First-principles data

Cu3Ni3Ru3NbTa2 [P-1, triclinic]; r2SCAN meta-GGA; crystal density: 11.80 g/cm^3; average nearest-neighbor distance: 2.575 Å; a-axis length: 5.158 Å; cell parameter along the b axis: 5.303 Å; unit cell dimension c: 6.511 Å; mean nearest-neighbour (NN) distance of niobium for a coordination number of 12: 2.659 Å